First-principles data

a rearranged form of fluorinated hexagonal La2O3(0001), with F, after adsorbing 3.3 HF per nm², 1.20 nm² cell / r2SCAN+rVV10 (remark: a rebuilt layer, which a real surface needn't reach; from a provisional projection) / mean F-La ICOHP (added F bonded to 3 La, with at least one of those over 0.6 Å above it): -2.86 eV / mean F-La bond order ICOBI (added F bonded to 3 La, with at least one of those over 0.6 Å above it): 0.31